DFT results

Formula & Symmetry & System & Theory & Remark & Result \\
\hline
CsCl-type LuCd & Pm-3m & - & HSE06 & doubtful: it includes the strain energy of another functional's geometry & formation energy -0.34 eV/atom \\
SnW$_{2}$MoS$_{8}$ & P-6m2 & substitutional Nb impurity at the Mo site, 1 out of 4 & rVV10 & - & density of states within about 0.4 eV of the Fermi level 0.158 states/eV per atom \\
Zr$_{4}$ZnInC$_{2}$ & P-6m2 & - & r²SCAN & - & density of states within about 0.2 eV of the Fermi level 0.612 states/eV per atom \\
Rb$_{2}$PdHg$_{2}$Cl$_{8}$ & C2/m & - & HSE06 & - & theoretical widest gap near the Fermi level 3.514 eV; theoretical gap between filled and empty levels 3.514 eV \\
NbNiB & P-62m & substitutional Ti impurity at the Nb site, 1 out of 9 & r²SCAN & - & lattice constant a 5.885 Å; lattice constant c 3.285 Å; mean distance from the doped site to its 11 nearest neighbours 2.525 Å; change in volume per atom -0.608 % \\
BaTl$_{2}$S$_{2}$ & R-3m & substitutional In impurity at the Tl site, 1 out of 14 & r²SCAN+rVV10 & - & substitution energy 0.10 eV \\
CuMoO$_{4}$-III & - & substitutional Ru impurity at the Cu site, 1 out of 4 & PBEsol & not the ground state & spin polarisation near the Fermi level -51.14 % \\
RbCrCl$_{3}$ & P-1 & neutral Cr vacancy (4-fold site), 30 atoms/cell & r²SCAN & not the ground state & mean outward shift of the defect site's first shell of neighbours 0.291 Å; largest shift of a host atom 0.510 Å \\